Relaxed structures from a DFT study of the reaction B(CH3)3(g) → B(CH3)2* + CH3* (dissociative adsorption; B(CH3)2 goes to the C atom and CH3 to the Si atom) at an atom of a step's edge and the lower terrace's nearest (bare C and bare Si) on otherwise H-covered 4H-SiC(0001) with bilayer steps

They can include metastable forms and reference structures, such as a clean host or a free molecule. Learned potentials proposed many of the starting structures, and made any amorphous part.

A slab (BC83H71Si80), relaxed in r2SCAN+rVV10 with the first 96 atoms held:
235
Lattice="12.2996 0 0 0 21.3035 0 0 0 25" pbc="T T F"
H 0 1.775 6
H 3.075 1.775 6
H 6.15 1.775 6
H 9.225 1.775 6
H 1.537 4.438 6
H 4.612 4.438 6
H 7.687 4.438 6
H 10.762 4.438 6
H 0 7.101 6
H 3.075 7.101 6
H 6.15 7.101 6
H 9.225 7.101 6
H 1.537 9.764 6
H 4.612 9.764 6
H 7.687 9.764 6
H 10.762 9.764 6
H 0 12.427 6
H 3.075 12.427 6
H 6.15 12.427 6
H 9.225 12.427 6
H 1.537 15.09 6
H 4.612 15.09 6
H 7.687 15.09 6
H 10.762 15.09 6
H 0 17.753 6
H 3.075 17.753 6
H 6.15 17.753 6
H 9.225 17.753 6
H 1.537 20.416 6
H 4.612 20.416 6
H 7.687 20.416 6
H 10.762 20.416 6
C 0 1.775 7.08
C 3.075 1.775 7.08
C 6.15 1.775 7.08
C 9.225 1.775 7.08
C 1.537 4.438 7.08
C 4.612 4.438 7.08
C 7.687 4.438 7.08
C 10.762 4.438 7.08
C 0 7.101 7.08
C 3.075 7.101 7.08
C 6.15 7.101 7.08
C 9.225 7.101 7.08
C 1.537 9.764 7.08
C 4.612 9.764 7.08
C 7.687 9.764 7.08
C 10.762 9.764 7.08
C 0 12.427 7.08
C 3.075 12.427 7.08
C 6.15 12.427 7.08
C 9.225 12.427 7.08
C 1.537 15.09 7.08
C 4.612 15.09 7.08
C 7.687 15.09 7.08
C 10.762 15.09 7.08
C 0 17.753 7.08
C 3.075 17.753 7.08
C 6.15 17.753 7.08
C 9.225 17.753 7.08
C 1.537 20.416 7.08
C 4.612 20.416 7.08
C 7.687 20.416 7.08
C 10.762 20.416 7.08
Si 0 0 7.707
Si 3.075 0 7.707
Si 6.15 0 7.707
Si 9.225 0 7.707
Si 1.537 2.663 7.707
Si 4.612 2.663 7.707
Si 7.687 2.663 7.707
Si 10.762 2.663 7.707
Si 0 5.326 7.707
Si 3.075 5.326 7.707
Si 6.15 5.326 7.707
Si 9.225 5.326 7.707
Si 1.537 7.989 7.707
Si 4.612 7.989 7.707
Si 7.687 7.989 7.707
Si 10.762 7.989 7.707
Si 0 10.652 7.707
Si 3.075 10.652 7.707
Si 6.15 10.652 7.707
Si 9.225 10.652 7.707
Si 1.537 13.315 7.707
Si 4.612 13.315 7.707
Si 7.687 13.315 7.707
Si 10.762 13.315 7.707
Si 0 15.978 7.707
Si 3.075 15.978 7.707
Si 6.15 15.978 7.707
Si 9.225 15.978 7.707
Si 1.537 18.641 7.707
Si 4.612 18.641 7.707
Si 7.687 18.641 7.707
Si 10.762 18.641 7.707
C 0 0.002 9.545
C 3.075 0.002 9.545
C 6.15 0.003 9.545
C 9.224 0.004 9.545
C 1.538 2.643 9.577
C 4.613 2.643 9.577
C 7.686 2.646 9.578
C 10.762 2.644 9.578
C 0 5.29 9.599
C 3.077 5.289 9.592
C 6.147 5.296 9.6
C 9.225 5.29 9.599
C 1.539 7.963 9.597
C 4.612 7.996 9.633
C 7.687 7.96 9.597
C 10.763 7.963 9.602
C 0.003 10.64 9.611
C 6.15 10.648 9.627
C 9.226 10.64 9.609
C 3.079 10.663 9.648
C 1.528 13.332 9.591
C 4.613 13.332 9.583
C 7.695 13.326 9.583
C 10.76 13.319 9.596
C 3.074 15.996 9.602
C 6.157 16.001 9.592
C 9.225 15.996 9.6
C 12.289 16.003 9.589
C 1.537 18.675 9.649
C 4.613 18.675 9.649
C 7.688 18.677 9.649
C 10.76 18.678 9.648
Si 0 1.751 10.171
Si 3.075 1.751 10.171
Si 6.15 1.751 10.171
Si 9.224 1.753 10.171
Si 1.539 4.393 10.225
Si 4.612 4.394 10.226
Si 7.686 4.397 10.228
Si 10.762 4.393 10.228
Si 0.001 7.058 10.231
Si 3.077 7.057 10.221
Si 6.147 7.066 10.234
Si 9.225 7.058 10.231
Si 1.541 9.736 10.25
Si 7.69 9.733 10.239
Si 10.764 9.739 10.244
Si -0.001 12.428 10.202
Si 6.156 12.445 10.184
Si 9.222 12.427 10.203
Si 3.07 12.466 10.235
Si 1.521 15.115 10.199
Si 4.624 15.11 10.201
Si 7.689 15.102 10.208
Si 10.761 15.101 10.211
Si 3.075 17.773 10.245
Si 6.152 17.772 10.242
Si 9.225 17.772 10.244
Si 12.296 17.773 10.241
Si 4.617 9.784 10.342
Si 1.537 20.493 10.255
Si 4.613 20.493 10.256
Si 7.688 20.494 10.255
Si 10.761 20.494 10.255
H 6.175 12.531 11.656
H 9.212 12.461 11.697
H 12.289 12.458 11.695
H 4.666 15.137 11.689
H 7.683 15.087 11.699
H 10.769 15.096 11.702
H 1.468 15.164 11.685
H 3.075 17.738 11.737
H 6.152 17.732 11.734
H 9.225 17.737 11.736
H 12.296 17.731 11.733
C 0 1.575 12.047
C 3.075 1.576 12.047
C 6.15 1.577 12.047
C 9.224 1.577 12.047
C 1.536 4.274 12.111
C 4.614 4.276 12.113
C 7.686 4.281 12.115
C 10.762 4.275 12.115
C 3.073 6.947 12.086
C 6.148 6.974 12.117
C 9.228 6.967 12.118
C 12.296 6.965 12.118
C 1.533 9.577 12.119
C 7.7 9.592 12.103
C 10.765 9.616 12.119
C 3.096 12.752 12.081
Si 1.538 0.508 12.345
Si 4.613 0.509 12.345
Si 7.687 0.509 12.345
Si 10.761 0.509 12.345
C 4.601 9.696 12.299
H 2.917 13.81 12.275
H 1.517 10.582 12.549
H 7.74 10.601 12.518
H 4.087 12.554 12.488
H 10.765 10.624 12.555
Si 0 3.348 12.716
Si 3.075 3.35 12.716
Si 6.15 3.351 12.717
Si 9.224 3.351 12.718
Si 1.539 6.061 12.722
Si 4.608 6.065 12.721
Si 7.687 6.069 12.733
Si 10.762 6.061 12.732
Si 9.233 8.738 12.743
Si 12.293 8.733 12.749
H 2.351 12.208 12.651
Si 3.063 8.692 12.759
Si 6.17 8.738 12.769
H 6.779 11.788 13.336
B 4.654 10.805 13.481
H 1.538 21.19 13.696
H 4.613 21.191 13.696
H 7.687 21.191 13.696
H 10.761 21.191 13.696
C 5.905 11.668 13.963
H 0.002 3.34 14.207
H 3.074 3.342 14.206
H 6.149 3.342 14.208
H 9.223 3.342 14.208
H 1.553 6.078 14.214
H 4.595 6.09 14.213
H 7.686 6.079 14.224
H 10.762 6.073 14.223
H 2.984 8.493 14.227
H 12.291 8.747 14.24
H 9.226 8.753 14.234
H 5.569 12.673 14.233
H 6.247 8.672 14.258
H 2.508 10.666 14.406
C 3.539 10.943 14.615
H 6.235 11.221 14.91
H 3.538 11.965 15.003
H 3.857 10.306 15.449

A slab (BC83H71Si80), relaxed in r2SCAN+rVV10 with the first 96 atoms held:
235
Lattice="12.2996 0 0 0 21.3035 0 0 0 25" pbc="T T F"
H 0 1.775 6
H 3.075 1.775 6
H 6.15 1.775 6
H 9.225 1.775 6
H 1.537 4.438 6
H 4.612 4.438 6
H 7.687 4.438 6
H 10.762 4.438 6
H 0 7.101 6
H 3.075 7.101 6
H 6.15 7.101 6
H 9.225 7.101 6
H 1.537 9.764 6
H 4.612 9.764 6
H 7.687 9.764 6
H 10.762 9.764 6
H 0 12.427 6
H 3.075 12.427 6
H 6.15 12.427 6
H 9.225 12.427 6
H 1.537 15.09 6
H 4.612 15.09 6
H 7.687 15.09 6
H 10.762 15.09 6
H 0 17.753 6
H 3.075 17.753 6
H 6.15 17.753 6
H 9.225 17.753 6
H 1.537 20.416 6
H 4.612 20.416 6
H 7.687 20.416 6
H 10.762 20.416 6
C 0 1.775 7.08
C 3.075 1.775 7.08
C 6.15 1.775 7.08
C 9.225 1.775 7.08
C 1.537 4.438 7.08
C 4.612 4.438 7.08
C 7.687 4.438 7.08
C 10.762 4.438 7.08
C 0 7.101 7.08
C 3.075 7.101 7.08
C 6.15 7.101 7.08
C 9.225 7.101 7.08
C 1.537 9.764 7.08
C 4.612 9.764 7.08
C 7.687 9.764 7.08
C 10.762 9.764 7.08
C 0 12.427 7.08
C 3.075 12.427 7.08
C 6.15 12.427 7.08
C 9.225 12.427 7.08
C 1.537 15.09 7.08
C 4.612 15.09 7.08
C 7.687 15.09 7.08
C 10.762 15.09 7.08
C 0 17.753 7.08
C 3.075 17.753 7.08
C 6.15 17.753 7.08
C 9.225 17.753 7.08
C 1.537 20.416 7.08
C 4.612 20.416 7.08
C 7.687 20.416 7.08
C 10.762 20.416 7.08
Si 0 0 7.707
Si 3.075 0 7.707
Si 6.15 0 7.707
Si 9.225 0 7.707
Si 1.537 2.663 7.707
Si 4.612 2.663 7.707
Si 7.687 2.663 7.707
Si 10.762 2.663 7.707
Si 0 5.326 7.707
Si 3.075 5.326 7.707
Si 6.15 5.326 7.707
Si 9.225 5.326 7.707
Si 1.537 7.989 7.707
Si 4.612 7.989 7.707
Si 7.687 7.989 7.707
Si 10.762 7.989 7.707
Si 0 10.652 7.707
Si 3.075 10.652 7.707
Si 6.15 10.652 7.707
Si 9.225 10.652 7.707
Si 1.537 13.315 7.707
Si 4.612 13.315 7.707
Si 7.687 13.315 7.707
Si 10.762 13.315 7.707
Si 0 15.978 7.707
Si 3.075 15.978 7.707
Si 6.15 15.978 7.707
Si 9.225 15.978 7.707
Si 1.537 18.641 7.707
Si 4.612 18.641 7.707
Si 7.687 18.641 7.707
Si 10.762 18.641 7.707
C 0 0.005 9.546
C 3.075 0.005 9.546
C 6.15 0.005 9.546
C 9.225 0.006 9.546
C 1.538 2.647 9.578
C 4.613 2.647 9.578
C 7.687 2.648 9.578
C 10.762 2.648 9.578
C 0 5.295 9.6
C 3.075 5.293 9.599
C 6.15 5.295 9.601
C 9.225 5.295 9.601
C 1.539 7.966 9.599
C 4.612 7.965 9.601
C 7.688 7.966 9.603
C 10.762 7.966 9.603
C 0.001 10.642 9.608
C 6.15 10.638 9.602
C 9.225 10.643 9.609
C 3.077 10.661 9.634
C 1.54 13.322 9.608
C 4.616 13.324 9.609
C 7.691 13.321 9.589
C 10.759 13.322 9.589
C 3.074 15.995 9.6
C 6.157 16.001 9.59
C 9.224 15.995 9.601
C 12.291 16.001 9.589
C 1.537 18.676 9.65
C 4.613 18.676 9.65
C 7.688 18.678 9.649
C 10.761 18.678 9.649
Si 0 1.755 10.172
Si 3.075 1.755 10.172
Si 6.15 1.755 10.172
Si 9.225 1.755 10.172
Si 1.538 4.398 10.229
Si 4.613 4.398 10.229
Si 7.688 4.399 10.23
Si 10.762 4.399 10.23
Si 0.001 7.064 10.232
Si 3.075 7.062 10.23
Si 6.15 7.064 10.233
Si 9.225 7.064 10.234
Si 1.54 9.741 10.242
Si 4.612 9.741 10.243
Si 7.687 9.742 10.243
Si 10.763 9.743 10.244
Si 6.158 12.422 10.194
Si 9.225 12.429 10.203
Si 12.292 12.429 10.196
Si 1.523 15.112 10.203
Si 4.624 15.113 10.201
Si 7.687 15.099 10.209
Si 10.761 15.101 10.209
Si 3.075 17.772 10.244
Si 6.152 17.773 10.242
Si 9.224 17.772 10.245
Si 12.297 17.773 10.242
Si 3.086 12.448 10.292
Si 1.537 20.496 10.257
Si 4.613 20.496 10.257
Si 7.688 20.497 10.257
Si 10.762 20.496 10.257
H 6.201 12.42 11.674
H 9.225 12.467 11.696
H 12.232 12.452 11.687
H 7.677 15.089 11.701
H 10.77 15.091 11.7
H 1.473 15.173 11.689
H 4.657 15.172 11.688
H 3.075 17.735 11.736
H 6.152 17.73 11.734
H 9.224 17.737 11.737
H 12.297 17.73 11.733
C 0 1.585 12.048
C 3.075 1.584 12.048
C 6.15 1.584 12.048
C 9.225 1.584 12.048
C 1.538 4.288 12.116
C 4.613 4.288 12.116
C 7.688 4.289 12.117
C 10.762 4.289 12.117
C 3.076 6.981 12.114
C 6.152 6.983 12.121
C 9.225 6.988 12.121
C 12.298 6.982 12.12
C 1.533 9.61 12.112
C 4.618 9.612 12.117
C 7.687 9.631 12.119
C 10.763 9.63 12.119
H 3.08 13.845 12.146
C 2.951 12.75 12.17
Si 1.537 0.517 12.346
Si 4.613 0.517 12.346
Si 7.688 0.516 12.346
Si 10.762 0.517 12.346
H 1.877 12.612 12.346
H 1.525 10.623 12.527
H 4.643 10.628 12.53
H 7.684 10.645 12.543
H 10.766 10.643 12.545
Si 0 3.36 12.719
Si 3.075 3.36 12.719
Si 6.15 3.36 12.719
Si 9.225 3.359 12.719
Si 1.538 6.079 12.732
Si 4.612 6.079 12.732
Si 7.689 6.079 12.734
Si 10.761 6.079 12.734
Si 3.074 8.754 12.748
Si 9.225 8.766 12.749
Si 12.297 8.756 12.748
Si 6.155 8.756 12.75
H 5.529 13.74 13.247
B 3.694 12.412 13.517
H 1.537 21.199 13.698
H 4.613 21.199 13.698
H 7.687 21.199 13.698
H 10.762 21.199 13.698
C 5.099 12.999 13.918
H 5.832 12.188 14.021
H 0 3.348 14.209
H 3.075 3.348 14.209
H 6.15 3.348 14.209
H 9.225 3.347 14.209
H 1.541 6.09 14.223
H 4.609 6.09 14.223
H 7.689 6.088 14.226
H 10.762 6.088 14.225
H 3.075 8.73 14.236
H 0 8.765 14.239
H 6.155 8.766 14.242
H 9.224 8.77 14.24
H 2.065 11.078 14.434
C 2.914 11.711 14.69
H 5.034 13.434 14.922
H 2.498 12.549 15.27
H 3.56 11.174 15.388

A slab (BC83H71Si80), relaxed in r2SCAN+rVV10 with the first 96 atoms held:
235
Lattice="12.2996 0 0 0 21.3035 0 0 0 25" pbc="T T F"
H 0 1.775 6
H 3.075 1.775 6
H 6.15 1.775 6
H 9.225 1.775 6
H 1.537 4.438 6
H 4.612 4.438 6
H 7.687 4.438 6
H 10.762 4.438 6
H 0 7.101 6
H 3.075 7.101 6
H 6.15 7.101 6
H 9.225 7.101 6
H 1.537 9.764 6
H 4.612 9.764 6
H 7.687 9.764 6
H 10.762 9.764 6
H 0 12.427 6
H 3.075 12.427 6
H 6.15 12.427 6
H 9.225 12.427 6
H 1.537 15.09 6
H 4.612 15.09 6
H 7.687 15.09 6
H 10.762 15.09 6
H 0 17.753 6
H 3.075 17.753 6
H 6.15 17.753 6
H 9.225 17.753 6
H 1.537 20.416 6
H 4.612 20.416 6
H 7.687 20.416 6
H 10.762 20.416 6
C 0 1.775 7.08
C 3.075 1.775 7.08
C 6.15 1.775 7.08
C 9.225 1.775 7.08
C 1.537 4.438 7.08
C 4.612 4.438 7.08
C 7.687 4.438 7.08
C 10.762 4.438 7.08
C 0 7.101 7.08
C 3.075 7.101 7.08
C 6.15 7.101 7.08
C 9.225 7.101 7.08
C 1.537 9.764 7.08
C 4.612 9.764 7.08
C 7.687 9.764 7.08
C 10.762 9.764 7.08
C 0 12.427 7.08
C 3.075 12.427 7.08
C 6.15 12.427 7.08
C 9.225 12.427 7.08
C 1.537 15.09 7.08
C 4.612 15.09 7.08
C 7.687 15.09 7.08
C 10.762 15.09 7.08
C 0 17.753 7.08
C 3.075 17.753 7.08
C 6.15 17.753 7.08
C 9.225 17.753 7.08
C 1.537 20.416 7.08
C 4.612 20.416 7.08
C 7.687 20.416 7.08
C 10.762 20.416 7.08
Si 0 0 7.707
Si 3.075 0 7.707
Si 6.15 0 7.707
Si 9.225 0 7.707
Si 1.537 2.663 7.707
Si 4.612 2.663 7.707
Si 7.687 2.663 7.707
Si 10.762 2.663 7.707
Si 0 5.326 7.707
Si 3.075 5.326 7.707
Si 6.15 5.326 7.707
Si 9.225 5.326 7.707
Si 1.537 7.989 7.707
Si 4.612 7.989 7.707
Si 7.687 7.989 7.707
Si 10.762 7.989 7.707
Si 0 10.652 7.707
Si 3.075 10.652 7.707
Si 6.15 10.652 7.707
Si 9.225 10.652 7.707
Si 1.537 13.315 7.707
Si 4.612 13.315 7.707
Si 7.687 13.315 7.707
Si 10.762 13.315 7.707
Si 0 15.978 7.707
Si 3.075 15.978 7.707
Si 6.15 15.978 7.707
Si 9.225 15.978 7.707
Si 1.537 18.641 7.707
Si 4.612 18.641 7.707
Si 7.687 18.641 7.707
Si 10.762 18.641 7.707
C 0 0.007 9.546
C 3.075 0.008 9.546
C 6.15 0.008 9.546
C 9.225 0.007 9.546
C 1.537 2.651 9.579
C 4.612 2.652 9.579
C 7.687 2.651 9.579
C 10.762 2.65 9.578
C -0.001 5.298 9.602
C 3.074 5.299 9.603
C 6.15 5.299 9.603
C 9.224 5.299 9.601
C 1.536 7.968 9.602
C 4.613 7.963 9.597
C 7.687 7.971 9.604
C 10.762 7.969 9.603
C 0 10.645 9.608
C 3.072 10.633 9.601
C 6.151 10.648 9.606
C 9.224 10.645 9.609
C 1.538 13.32 9.605
C 4.619 13.322 9.602
C 7.689 13.321 9.594
C 10.763 13.321 9.595
C 0.001 15.994 9.601
C 3.075 15.994 9.601
C 6.15 15.995 9.601
C 9.225 15.995 9.6
C 1.538 18.677 9.65
C 4.613 18.677 9.65
C 7.687 18.677 9.65
C 10.762 18.677 9.649
Si 0 1.758 10.172
Si 3.075 1.758 10.172
Si 6.15 1.758 10.172
Si 9.225 1.757 10.172
Si 1.537 4.402 10.231
Si 4.612 4.404 10.232
Si 7.687 4.402 10.231
Si 10.762 4.402 10.23
Si -0.001 7.067 10.235
Si 3.074 7.069 10.237
Si 6.15 7.069 10.238
Si 9.224 7.068 10.235
Si 1.534 9.741 10.243
Si 7.686 9.746 10.245
Si 10.761 9.745 10.244
Si 4.613 9.755 10.232
Si 3.083 12.414 10.192
Si 6.156 12.427 10.216
Si 9.225 12.43 10.206
Si 12.297 12.426 10.212
Si 1.539 15.103 10.22
Si 4.613 15.103 10.219
Si 7.688 15.1 10.214
Si 10.763 15.1 10.214
Si 0 17.772 10.245
Si 3.075 17.772 10.245
Si 6.15 17.772 10.245
Si 9.225 17.772 10.245
Si 1.538 20.498 10.258
Si 4.612 20.498 10.258
Si 7.687 20.498 10.258
Si 10.762 20.497 10.258
H 6.163 12.455 11.705
H 9.226 12.465 11.698
H 12.289 12.46 11.703
H 1.538 15.098 11.711
H 4.611 15.097 11.71
H 7.687 15.093 11.705
H 10.762 15.092 11.704
H 0 17.735 11.736
H 3.075 17.735 11.736
H 6.15 17.736 11.737
H 9.225 17.736 11.736
C -0.001 1.589 12.048
C 3.075 1.591 12.048
C 6.149 1.591 12.048
C 9.224 1.589 12.048
C 1.536 4.295 12.118
C 4.612 4.3 12.12
C 7.687 4.296 12.118
C 10.761 4.296 12.118
C 3.068 6.994 12.128
C 6.153 6.995 12.128
C 9.224 6.996 12.122
C 12.297 6.996 12.123
C 4.607 9.518 12.058
C 1.529 9.645 12.115
C 7.689 9.646 12.122
C 10.76 9.64 12.12
Si 1.537 0.522 12.347
Si 4.612 0.522 12.347
Si 7.687 0.522 12.347
Si 10.762 0.521 12.347
H 1.528 10.662 12.531
H 7.693 10.662 12.543
H 10.762 10.655 12.542
Si 3.074 3.367 12.72
Si 6.149 3.367 12.72
Si 9.225 3.365 12.72
Si 12.298 3.365 12.72
Si 1.531 6.087 12.739
Si 4.611 6.094 12.74
Si 7.691 6.087 12.738
Si 10.761 6.089 12.736
Si 3.062 8.79 12.754
Si 6.153 8.788 12.758
Si 9.224 8.774 12.752
Si 12.298 8.776 12.751
H 1.99 12.76 13.472
H 4.705 11.504 13.705
H 1.538 21.205 13.699
H 4.612 21.205 13.699
H 7.686 21.205 13.699
H 10.762 21.204 13.699
H 4.606 13.208 14.04
H 3.074 3.353 14.21
H 6.15 3.354 14.21
H 9.225 3.352 14.21
H 12.298 3.352 14.21
H 1.529 6.092 14.23
H 4.611 6.099 14.231
H 7.694 6.093 14.23
H 10.76 6.095 14.227
H 0.005 8.782 14.242
H 3.075 8.806 14.243
H 6.134 8.798 14.248
H 9.224 8.775 14.242
C 4.573 12.229 14.526
C 1.882 12.467 14.521
H 0.99 11.847 14.644
H 1.671 13.4 15.066
B 3.187 11.876 15.163
H 5.436 12.112 15.185
C 3.12 10.984 16.449
H 3.918 10.239 16.493
H 2.161 10.497 16.63
H 3.306 11.651 17.304

A slab (BC83H71Si80), relaxed in r2SCAN+rVV10 with the first 96 atoms held:
235
Lattice="12.2996 0 0 0 21.3035 0 0 0 25" pbc="T T F"
H 0 1.775 6
H 3.075 1.775 6
H 6.15 1.775 6
H 9.225 1.775 6
H 1.537 4.438 6
H 4.612 4.438 6
H 7.687 4.438 6
H 10.762 4.438 6
H 0 7.101 6
H 3.075 7.101 6
H 6.15 7.101 6
H 9.225 7.101 6
H 1.537 9.764 6
H 4.612 9.764 6
H 7.687 9.764 6
H 10.762 9.764 6
H 0 12.427 6
H 3.075 12.427 6
H 6.15 12.427 6
H 9.225 12.427 6
H 1.537 15.09 6
H 4.612 15.09 6
H 7.687 15.09 6
H 10.762 15.09 6
H 0 17.753 6
H 3.075 17.753 6
H 6.15 17.753 6
H 9.225 17.753 6
H 1.537 20.416 6
H 4.612 20.416 6
H 7.687 20.416 6
H 10.762 20.416 6
C 0 1.775 7.08
C 3.075 1.775 7.08
C 6.15 1.775 7.08
C 9.225 1.775 7.08
C 1.537 4.438 7.08
C 4.612 4.438 7.08
C 7.687 4.438 7.08
C 10.762 4.438 7.08
C 0 7.101 7.08
C 3.075 7.101 7.08
C 6.15 7.101 7.08
C 9.225 7.101 7.08
C 1.537 9.764 7.08
C 4.612 9.764 7.08
C 7.687 9.764 7.08
C 10.762 9.764 7.08
C 0 12.427 7.08
C 3.075 12.427 7.08
C 6.15 12.427 7.08
C 9.225 12.427 7.08
C 1.537 15.09 7.08
C 4.612 15.09 7.08
C 7.687 15.09 7.08
C 10.762 15.09 7.08
C 0 17.753 7.08
C 3.075 17.753 7.08
C 6.15 17.753 7.08
C 9.225 17.753 7.08
C 1.537 20.416 7.08
C 4.612 20.416 7.08
C 7.687 20.416 7.08
C 10.762 20.416 7.08
Si 0 0 7.707
Si 3.075 0 7.707
Si 6.15 0 7.707
Si 9.225 0 7.707
Si 1.537 2.663 7.707
Si 4.612 2.663 7.707
Si 7.687 2.663 7.707
Si 10.762 2.663 7.707
Si 0 5.326 7.707
Si 3.075 5.326 7.707
Si 6.15 5.326 7.707
Si 9.225 5.326 7.707
Si 1.537 7.989 7.707
Si 4.612 7.989 7.707
Si 7.687 7.989 7.707
Si 10.762 7.989 7.707
Si 0 10.652 7.707
Si 3.075 10.652 7.707
Si 6.15 10.652 7.707
Si 9.225 10.652 7.707
Si 1.537 13.315 7.707
Si 4.612 13.315 7.707
Si 7.687 13.315 7.707
Si 10.762 13.315 7.707
Si 0 15.978 7.707
Si 3.075 15.978 7.707
Si 6.15 15.978 7.707
Si 9.225 15.978 7.707
Si 1.537 18.641 7.707
Si 4.612 18.641 7.707
Si 7.687 18.641 7.707
Si 10.762 18.641 7.707
C 0 0.002 9.545
C 3.075 0.002 9.545
C 6.15 0.003 9.545
C 9.224 0.004 9.545
C 1.538 2.643 9.577
C 4.613 2.643 9.577
C 7.686 2.646 9.578
C 10.762 2.644 9.577
C 0 5.29 9.599
C 3.077 5.289 9.591
C 6.147 5.296 9.6
C 9.225 5.29 9.599
C 1.539 7.963 9.597
C 4.612 7.996 9.633
C 7.688 7.96 9.597
C 10.763 7.963 9.602
C 0.003 10.641 9.611
C 6.15 10.648 9.626
C 9.226 10.641 9.609
C 3.079 10.663 9.648
C 1.528 13.332 9.59
C 4.614 13.332 9.583
C 7.695 13.326 9.583
C 10.76 13.319 9.596
C 3.074 15.996 9.602
C 6.157 16.001 9.592
C 9.225 15.996 9.6
C 12.289 16.003 9.589
C 1.537 18.675 9.649
C 4.613 18.675 9.649
C 7.688 18.677 9.648
C 10.76 18.678 9.648
Si 0 1.751 10.171
Si 3.075 1.751 10.171
Si 6.15 1.751 10.171
Si 9.224 1.753 10.171
Si 1.539 4.393 10.225
Si 4.612 4.394 10.226
Si 7.686 4.397 10.228
Si 10.762 4.393 10.228
Si 0.001 7.058 10.23
Si 3.078 7.058 10.221
Si 6.147 7.067 10.234
Si 9.225 7.058 10.231
Si 1.541 9.736 10.249
Si 7.69 9.733 10.238
Si 10.765 9.739 10.244
Si -0.001 12.428 10.202
Si 6.156 12.444 10.184
Si 9.222 12.427 10.203
Si 3.07 12.465 10.235
Si 1.521 15.115 10.199
Si 4.623 15.11 10.201
Si 7.689 15.102 10.208
Si 10.761 15.101 10.211
Si 3.074 17.773 10.245
Si 6.152 17.773 10.242
Si 9.225 17.772 10.244
Si 12.296 17.774 10.241
Si 4.617 9.785 10.342
Si 1.537 20.493 10.255
Si 4.613 20.493 10.255
Si 7.688 20.494 10.255
Si 10.761 20.494 10.255
H 6.176 12.527 11.657
H 9.212 12.46 11.697
H 12.289 12.458 11.695
H 4.663 15.137 11.689
H 7.683 15.087 11.699
H 10.769 15.096 11.702
H 1.47 15.163 11.685
H 3.075 17.738 11.737
H 6.151 17.732 11.734
H 9.225 17.737 11.736
H 12.297 17.731 11.733
C 0 1.575 12.047
C 3.075 1.576 12.047
C 6.15 1.577 12.047
C 9.224 1.577 12.047
C 1.536 4.274 12.111
C 4.613 4.277 12.113
C 7.686 4.281 12.115
C 10.762 4.275 12.115
C 3.073 6.948 12.085
C 6.148 6.975 12.117
C 9.228 6.967 12.118
C 12.296 6.964 12.117
C 1.532 9.578 12.119
C 7.7 9.592 12.102
C 10.765 9.616 12.118
C 3.097 12.747 12.081
Si 1.538 0.508 12.344
Si 4.613 0.509 12.345
Si 7.687 0.509 12.345
Si 10.761 0.509 12.345
C 4.601 9.697 12.299
H 2.909 13.802 12.283
H 1.515 10.582 12.549
H 7.741 10.602 12.515
H 4.092 12.556 12.482
H 10.765 10.624 12.555
Si 0 3.348 12.716
Si 3.075 3.35 12.716
Si 6.15 3.351 12.717
Si 9.224 3.351 12.717
Si 1.539 6.061 12.722
Si 4.608 6.066 12.721
Si 7.687 6.069 12.733
Si 10.762 6.061 12.732
Si 9.233 8.738 12.742
Si 12.293 8.733 12.749
H 2.361 12.192 12.651
Si 3.063 8.693 12.758
Si 6.17 8.739 12.768
H 6.79 11.775 13.348
B 4.657 10.806 13.481
H 1.538 21.189 13.695
H 4.613 21.19 13.695
H 7.687 21.189 13.695
H 10.76 21.19 13.695
C 5.906 11.672 13.963
H 0.002 3.34 14.207
H 3.074 3.342 14.206
H 6.149 3.342 14.207
H 9.223 3.342 14.208
H 1.553 6.078 14.213
H 4.595 6.09 14.213
H 7.687 6.079 14.224
H 10.762 6.073 14.223
H 2.985 8.494 14.226
H 12.29 8.746 14.24
H 9.225 8.753 14.233
H 5.569 12.685 14.202
H 6.246 8.676 14.258
H 2.512 10.675 14.407
C 3.545 10.942 14.618
H 6.218 11.249 14.927
H 3.553 11.959 15.017
H 3.859 10.293 15.444
